Computed values

According to r²SCAN, Be4Fe3RuSi4 in Imm2, #44 (remark: doubtful: the gap is so narrow that the bands may be inverted) has a harmonic average of the effective mass of holes over crystal directions of 0.380 m_0.
According to rVV10, an atomically thin sheet of ZrTeS4 in C2/m, #12 (2 layers) has a harmonic average of the effective mass of holes over crystal directions of 0.259 m_0.